Calculated properties

Tb2Co3Si5 (C2/c) | r2SCAN | D(EF): 0.32 per eV per atom